Simulation summary

hybrid DFT (HSE06) predicts that cubic GaNiCoFe (F-43m) has a calculated electronic band gap of 0.00 eV.